Calculated properties

Al$_3$Ge$_3$Ni in P$\bar{3}$m1 | DFT (r2SCAN) | density 4.45 g/cm³ | energy above competing phases 39 meV/atom | cohesive energy 4.06 eV/atom | states at Fermi level 0.18 per eV per atom
Ge$_3$Si in P$\bar{4}$m2 | DFT (r2SCAN) | density 4.63 g/cm³ | energy above competing phases 8 meV/atom | cohesive energy 4.07 eV/atom